Simulation summary

DFT (r2SCAN) predicts that a (100)-oriented film of YRu₂GeSi (about 8 Å thick, with Fe for the outermost Ru) has a magnetic moment per atom of 0.51 μB per atom.
Stillinger-Weber (force field) predicts that tetragonal Cd₂SSe (110) (space group I-42d) (8.4 Å film) has an E_surf of 0.85 J m-2.
DFT (r2SCAN) gives a free-standing 2D crystal of monoclinic Sb₆S₄Te₅ (space group C2/m) (1 layer) an EA of 4.59 eV.
DD-r²SCANH gives the neutral point defect v_Te (next to 2 Cd and 2 Hg) in monoclinic Cd₂HgSeTe₂ (space group Cm) (36-atom cell) a calculated maximum bandgap in the neighbourhood of the Fermi energy of 1.586 eV and a calculated energy of the lowest unoccupied state relative to the highest occupied state of 1.586 eV.
DFT (PBEsol) predicts that Sr4Ir2O9 (space group P-3m1) has a magnetic moment per atom of 0.26 μB per atom.
hybrid DFT (HSE06) predicts that monoclinic MgCd₄SeTe₄ (space group Cm) has a calculated lowest direct band-gap energy E_dir of 1.704 eV.
LAK predicts that the point defect Ta_Mg in cubic MgO₂ (1 in 8) has a M_tot per cell of 3 Bohr magnetons and a largest local spin magnetic moment μ_spin of 0.694 Bohr magnetons.
HSE12s gives monoclinic Ca₃Sn₂PbHg₃O₆Cl₆ (space group Cm) (remark: doubtful: it includes the strain energy of another functional's geometry) a formation energy referenced to the Cm phases of CaPbHgO₂Cl₂ and CaSnHgO₂Cl₂ of -4.631 meV/atom.
hybrid DFT (HSE06) predicts that hexagonal Pd₆Sn₂Si (10-10) (space group P-62m) (18.0 Å film) has a DOS within ~0.2 eV of EF of 0.218 states/eV per atom.
DFT (PBEsol) gives the point defect Pd_Pt in hexagonal Mg₄IrPtAl₂ (space group P-6m2) (1 in 4) an energy of substitution of 0.78 eV.
rev-vdW-DF2 predicts that the neutral point defect Re_W in orthorhombic W₂MoReS₈ (space group Imm2) (24-atom cell, from the pure elements) (remark: doubtful: it includes the strain energy of another functional's geometry) has an E_f of 1.70 eV.
rMGGAC predicts that a free-standing 2D crystal of trigonal H₂CoO₂ (space group P-3m1) (3 layers) (remark: doubtful: the run may have ended in a false, metastable or unconverged electronic or spin state) has a WF of 1.68 eV.
DFT (r2SCAN) predicts that the neutral point defect Mo_Hf in monoclinic HfTiMo₂N₂ (space group Pm) (24-atom cell) has an average outward displacement of the defect's nearest neighbors of -0.025 angstrom and a maximum displacement of a host atom from its unrelaxed position of 0.060 angstrom.
DFT (r2SCAN) gives tetragonal Sr₄Mg₅La (110) (space group P4/mmm) (5.7 Å film) a DOS within ~0.2 eV of EF of 0.938 states/eV per atom.
SevenNet-0 (machine-learned potential) predicts that rhombohedral Ba₂AuCu (11-20) (space group R3m) (6.8 Å film) has an E_surf of 0.32 J m-2.
PET-OMAD-S (machine-learned potential) predicts that monoclinic K₂Na₂CuPdS₄ (space group Cm) has a compression modulus of 36 GPa.